Computed values

We ran LAK on r²SCAN geometries on an In atom (bonded to 4 O; to 5 O without the defect; 2.18 Å from the defect) at an O vacancy (charge 0; the missing O was bonded to 3 In and 1 Ga; nearest metals Ga at 1.5 Å, In at 2.2 Å, In at 2.2 Å, In at 2.8 Å and In at 3.6 Å) in In-Ga-Zn oxide (amorphous, 10:1:1 metal atomic ratio) (remark: such values missed their lab check, which had only other elements; a learned potential made the glass; the structure isn't a minimum in HSE06; includes a lasting rearrangement of the glass) and found that its quadrupole coupling C_Q of ¹¹⁵In is 204 MHz.